DFT results

According to HSE06, a silicon vacancy adjacent to phosphorus substituting for carbon in 4H-SiC (remark: P_C–v_Si can rearrange into a lower defect; shallow levels aren't counted) has a minimum stable charge of -3 e.
At the HSE06 level, an aluminum vacancy in alpha-Al2O3 (R-3c) (remark: v_Al can rearrange into a lower defect; shallow levels aren't counted) shows a minimum stable charge of -3 e.